## Sc5Al3 [I4/mmm], (100) surface, 8.7 Å film
r²SCAN+rVV10 results
workfunction: 3.52 eV

## CoPS3 (cobalt phosphorus trisulfide) [No. 12], nanosheet, 2 layers
r²SCAN+rVV10 results
cleavage energy: 0.07 J/m2

## NaScP2S6 [No. 43], Ge substitutional on P (GeP), 12.5% Ge
GW (G0W0 from r²SCAN) results
computed largest gap near E_F: 2.957 eV
computed energy gap between occupied and unoccupied states: 1.150 eV

## V3Mo (010) surface [No. 63], 12.6 Å film
HSE06 hybrid DFT results
remark: doubtful: it includes the strain energy of another functional's geometry
γ_surf: 2.83 J/m2

## ordered RhCoHgAl0.5Ga0.5 [No. 115]
DFT (PBEsol) results
density of states within about 0.4 eV of the Fermi energy: 0.886 states/eV per atom
spin polarization near the Fermi level: -18.07 %
maximum local spin moment: 0.238 μ_B
mixing energy relative to RhCoHgAl and RhCoHgGa in the F-43m structure: -1.309 meV per atom

## VRu3 (0001) surface [No. 194], 8.4 Å film
mBEEF results
remark: doubtful: it includes the strain energy of another functional's geometry
γ_surf: 2.21 J/m2

## HgZn2SSe2 (010) surface [No. 8], 6.0 Å film
r²SCAN+D4+SOC results
ionization potential: 5.88 eV

## YRh2Zn2 [No. 127]
HISS results
density of states within about 0.2 eV of the Fermi energy: 0.219 states/eV per atom

## Pt5Al [P-62m]
MEAM (force field) results
minimum optical phonon frequency ω_min at the Γ point (imaginary modes negative): 85.40 cm-1

## Y5Pd4In (101) surface [No. 123], 6.9 Å film
DFT (PBEsol) results
γ_surf: 1.47 J/m2

## TiAl2 [No. 141], Co substitutional on Al (CoAl) (next to 8 Al and 4 Ti), 1 in 16
r2SCAN meta-GGA results
energy of substitution: 0.58 eV

## ZrIr3Ge4 [No. 6]
DFT-LDA results
density of states within about 0.4 eV of the Fermi energy: 0.489 states/eV per atom

## AuAsTe [No. 62], neutral Te-site vacancy (VTe), 24-atom cell
DFT (PBEsol) results
density of states within about 0.4 eV of the Fermi energy: 0.360 states/eV per atom

## Cu2SiSe3 [No. 36]
HSE06 hybrid DFT results
computed largest gap near E_F: 1.715 eV
computed energy gap between occupied and unoccupied states: 1.715 eV

## Ag7Cu2 [No. 164], Pb substitutional on Ag (PbAg) (site 2 of 4), 1 in 28
r2SCAN meta-GGA results
density of states within about 0.4 eV of the Fermi energy: 0.280 states/eV per atom

## Ba2H3I [No. 164], neutral interstitial F atom (F_i), 24-atom cell, from the pure elements
optB88-vdW results
E_f: -3.25 eV

## Rh3Ni2CuAl6 [No. 12], Ag substitutional on Rh (AgRh) (site 1 of 2), 1 in 9
DFT (PBEsol) results
energy of substitution: 2.16 eV

## Sc5SnBi4 (001) surface [No. 87], 8.9 Å film
HSE06 hybrid DFT results
density of states within about 0.2 eV of the Fermi energy: 0.322 states/eV per atom

## Hf4CuZn3 [No. 123]
PET-OMAD-S (machine-learned potential) results
incompressibility: 120 GPa

## TaIr [Pmma], (100) surface, 6.9 Å film
r²SCAN+SOC results
density of states within about 0.2 eV of the Fermi energy: 1.124 states/eV per atom

## In2Sn2BiSb [No. 6]
MACE-MPA-0 (machine-learned potential) results
mixing energy relative to InSnSb and InSnBi in the P3m1 structure: 1.638 meV per atom

## Tl2InBiBr6 [No. 146], neutral interstitial H atom (H_i), 30-atom cell
BEEF-vdW results
total spin moment per cell: 1 μ_B
maximum local spin moment: 0.291 μ_B

## Cu3Al [P63/mmc], neutral H interstitial, 24-atom cell
r2SCAN meta-GGA results
density of states within about 0.4 eV of the Fermi energy: 0.274 states/eV per atom

## Cd2ZnSe2Te [Cm]
Stillinger-Weber (force field) results
volume: 27.8 Å3/atom

## VMo, thin film exposing the (001) face, about 12 Å thick ({100} on the underlying cubic axes), with Cr for the outermost Mo
DFT-LDA results
magnetic moment: 0.34 μB per atom

## ordered Ta0.25Nb0.75C [No. 221], W substitutional on Ta (WTa), 1 in 4
WC results
density of states within about 0.4 eV of the Fermi energy: 0.352 states/eV per atom

## InGaAlAs3 [No. 5], neutral Al-site vacancy (VAl) (site 2 of 2), 36-atom cell, from the pure elements
MACE-MPA-0 (machine-learned potential) results
E_f: 2.50 eV

## Ca6Sn2O [No. 225], neutral O-site vacancy (VO), 36-atom cell, from the pure elements
DFT-LDA results
remark: doubtful: it includes the strain energy of another functional's geometry
E_f: 7.04 eV

## W7Cr6 [No. 166]
BEEF-vdW results
remark: doubtful: it includes the strain energy of another functional's geometry
E_f: 0.12 eV/atom

## ordered Zr0.5Ti0.5Pd, thin film exposing the (110) face, about 13 Å thick (on the ordered crystal's own axes)
DFT (PBEsol) results
workfunction: 3.92 eV

## Ba2CaCu2ZnO6 (101) surface [No. 123], 3.7 Å film
r2SCAN meta-GGA results
workfunction: 3.71 eV

## Mg4Sc5Al [No. 123], neutral antisite Sc on the Al sublattice (ScAl), 40-atom cell, from the pure elements
r2SCAN meta-GGA results
E_f: 1.40 eV